HSE06 run on Co2GaAl [Fm-3m], (110) surface, 8.0 Å film (remark: doubtful: it includes the strain energy of another functional's geometry) finished: surface energy = 2.16 J/m²